DFT results

| formula | space group | measured | theory | result |
|---|---|---|---|---|
| titanium(IV) sulfide (TiS2) | R-3m | - | optB86b-vdW | net magnetization 0.00 μB per atom |
| K2SnP2S6 | P-3 | - | evGW0 | calculated bandgap 1.85 eV |
| lanthanum dititanate (La2Ti2O7) | C2/m | La2Ti2O7 (P21): optical gap 4.0 eV | HSE06 hybrid DFT | calculated bandgap 5.77 eV |
| pseudobrookite-type cobalt dititanate | - | - | r2SCANh | calculated bandgap 2.51 eV |
| Ti3CBi | Pm-3m | - | r2SCAN meta-GGA | bulk elastic modulus 133 GPa |
| NiMnIn2O6 | P21/c | - | r2SCAN+rVV10 | volumetric mass density 7.12 g/cm3; ΔE vs. competing phases 41 meV/atom; crystal binding energy relative to isolated atoms 4.89 eV/atom |
| Ga2Ge2O7 | P21/c | - | r2SCAN meta-GGA | volumetric mass density 5.02 g/cm3; ΔE vs. competing phases 56 meV/atom; crystal binding energy relative to isolated atoms 4.91 eV/atom |
| NdScSb | I4/mmm | - | r2SCAN, from the optical spectrum | plasma frequency of the Drude term 1.97 eV |